DFT results

| crystal | case | theory | remark | Fermi level above the amorphous Si3N4 VBM at which charge states 0 and -1 have equal formation energy [eV] |
|---|---|---|---|---|
| Al_Si in the vicinity of the SiO2/Si3N4 heterointerface | 1.1 Å from interface 2 in a-SiO2, coordinated by 1 N and 3 O | TASK | one site in one model; one charge is only metastable; the same calculation in HSE06 missed its lab check | -0.36 |